Computed values

Formula  System  Theory  Remark  Result
gas-phase dissociative electron attachment e⁻ + SePhCl → SeCl⁻ + Ph  -  PBE0-D3(BJ)//ωB97X-D3(BJ)  not checked against measurements  0 K thermochemical limit for the reaction 0.73 eV
a shorted capacitor of tetragonal (P4mm) PbZr0.5Ti0.5O3 (001) between Al(001) electrodes  16 cation planes thick, ending in (Zr,Ti)O2 below and PbO above, ordered alloy, fcc Al strained to fit the film, abrupt single-domain model, polarized toward the top interface  LDA on r2SCAN+rVV10 geometries  not checked against measurements; an electrode reconstructed; carriers spilled into the film in r2SCAN+rVV10, so barriers and fields reflect a pinned band edge, not the interface  out-of-plane internal field E_int in the film (positive if parallel to the polarization) 2.5 MV/cm